DFT results

1. Mg3Pd4Al2 (space group P-3m1), (10-11) surface, 10.3 Å film: rev-vdW-DF2 E_vac − EF 4.08 eV
2. (112̄0) AlHf₆N surface (space group R3̄), 4.1 Å thick film: mBEEF density of states within about 0.2 eV of the Fermi energy 0.991 states/eV per atom
3. GaTa₅B₂ (space group Fmmm), neutral gallium antisite on the tantalum site (14-fold site), supercell size: 32 atoms: r2SCAN+D3(BJ) density of states within about 0.4 eV of the Fermi energy 0.352 states/eV per atom
4. V₃Ag₂S₆Te (space group P6̄2m), nitrogen substitutional on sulfur (4-fold site), x_N = 5.56%: r²SCAN cell length a 5.503 angstrom, lattice parameter c 8.066 angstrom, relative change in volume per atom -0.706 %
5. Hf₂Si (space group I4/mcm), lead substitutional on silicon, 1 out of 8: MN15-L density of states within about 0.4 eV of the Fermi energy 0.417 states/eV per atom
6. GaSc₂YO (space group Cmcm): r²SCAN ΔHf -1.59 eV per atom
7. InGdO₃ (space group P6₃cm): HSE06 ΔHf -2.60 eV per atom
8. HfZr6In (space group P-6m2): rSCAN density of states within about 0.4 eV of the Fermi energy 0.908 states/eV per atom
9. Mo₂YLaN₆ (space group Pm): TM (remark: doubtful: it includes the strain energy of another functional's geometry) E_mix (ref. YMoN₃ and LaMoN₃, both P21/m) 17.30 meV per atom
10. Cu₃Ca₂ (space group P3̄m1): v2-sregTM density of states within about 0.2 eV of the Fermi energy 0.530 states/eV per atom
11. Al₁₀Co₄TiTa (space group C2/m): SevenNet-0 (machine-learned potential) θD from the mean sound velocity 406.2 K
12. InAuLu (space group P6̄2m): vdW-DF2 density of states within about 0.2 eV of the Fermi energy 0.321 states/eV per atom
13. MgC₂ (space group P4₂/mnm), tellurium substitutional on magnesium, 1 out of 8: r²SCAN substitution energy E_sub 5.60 eV
14. Al₄Ga₄N₇P (space group Cm): HSE06 calculated largest energy gap near the Fermi level 0.903 eV, calculated E_gap (HOMO-LUMO) 0.903 eV
15. scheelite-type VLuO₄: HSE06+BSE (remark: doubtful) binding energy Eb of the lowest-energy direct exciton 0.709 eV, optical gap (lowest bright exciton) 3.736 eV, refractive index at λ = 589 nm from the Bethe–Salpeter equation 2.387
16. ZnNi₂V (space group P4/mmm), aluminum substitutional on zinc, 1 out of 8: r²SCAN density of states within about 0.4 eV of the Fermi energy 0.684 states/eV per atom